compound  space group  system  method  result
InGaAs2  -  recoiling Ga atom, CuAu-ordered zinc blende structure, bonded to 4 As, 144-atom cell at 0 K, kicked about 3° off [-1-1-1], 68° from pointing at a bonded neighbour, on a line that passes 2.2 Å from the In atom 3.5 Å ahead, one trajectory after a recoil of 7.57 eV  r²SCAN molecular dynamics  kinetic energy of the struck atom (at 5.19 fs) 7.39 eV; kinetic energy of the struck atom (at 7.67 fs) 7.22 eV; kinetic energy of the struck atom (at 12.74 fs) 6.81 eV; kinetic energy of the struck atom (at 17.97 fs) 6.39 eV; kinetic energy of the struck atom (at 26.13 fs) 5.75 eV; kinetic energy of the struck atom (at 40.87 fs) 4.51 eV
InP  F-43m  recoiling P atom, bonded to 4 In, 144-atom cell at 0 K, kicked along [0.17 -1 0.01], 48° from pointing at a bonded neighbour, on a line that passes 1.7 Å from the In atom 4.6 Å ahead, one trajectory after a recoil of 15.7 eV  r²SCAN molecular dynamics  kinetic energy of the struck atom (at 435.08 fs) 0.42 eV; kinetic energy of the struck atom (at 653.93 fs) 0.10 eV; kinetic energy of the struck atom (at 977.42 fs) 0.10 eV
molybdenum disulphide (MoS$_{2}$)  -  molybdenum recoil atom, 2H polytype, bonded to 6 S, 150-atom cell at 0 K, at r2SCAN+rVV10's lattice, kicked along [0.69 0.31 -1 -0.51], 31° from pointing at a bonded neighbour, on a line that passes 1.2 Å from the S atom 2.1 Å ahead, one trajectory after a recoil of 22.6 eV  r²SCAN molecular dynamics  kinetic energy of the struck atom (at 67.83 fs) 3.93 eV; kinetic energy of the struck atom (at 101.31 fs) 2.72 eV; kinetic energy of the struck atom (at 152.15 fs) 0.27 eV; kinetic energy of the struck atom (at 228.12 fs) 0.79 eV; kinetic energy of the struck atom (at 339.46 fs) 0.30 eV; kinetic energy of the struck atom (at 509.32 fs) 0.20 eV
antimony(III) telluride (Sb$_{2}$Te$_{3}$)  -  tellurium recoil atom, tetradymite structure, bonded to 3 Sb, 140-atom cell at 0 K, at r2SCAN+rVV10's lattice, kicked about 3° off [10-10], 64° from pointing at a bonded neighbour, on a line that passes 1.8 Å from the Sb atom 4.9 Å ahead, one trajectory after a recoil of 8.29 eV  r²SCAN molecular dynamics  kinetic energy of the struck atom (at 8.04 fs) 8.16 eV; kinetic energy of the struck atom (at 11.25 fs) 8.05 eV; kinetic energy of the struck atom (at 17.72 fs) 7.74 eV; kinetic energy of the struck atom (at 24.34 fs) 7.37 eV; kinetic energy of the struck atom (at 34.59 fs) 6.74 eV; kinetic energy of the struck atom (at 52.88 fs) 5.45 eV